{"formula": "adsorbate-free Mo(110)", "case": "surface Mo atom (bonded to H and 10 Mo, and to C of the adsorbate; level with the adsorbate-free surface's top heavy atom; one of 2 alike) beside the adsorbed product of the step Pt(MeCp)Me3 → Pt(MeCp)Me2* + Me*, adsorbate coverage of 0.89 per nm²", "xc": "PBEsol ΔSCF on r2SCAN+rVV10 geometries", "remark": "its lab check passed, but had no case like this; the product may have lower forms", "molybdenum 3d5/2 electron binding energy below the Fermi level after calibration against a single experimental peak [eV]": 227.76, "molybdenum 3d5/2 core-electron binding energy shift (ΔCEBE) from the same level in the substrate [eV]": -0.14}